CaMgBiI in R-3m, #166 by HSE → calculated direct gap Eg^dir 2.13 eV, calculated energy gap including spin-orbit interaction 1.27 eV, calculated smallest same-k valence-to-conduction gap with SOC 1.53 eV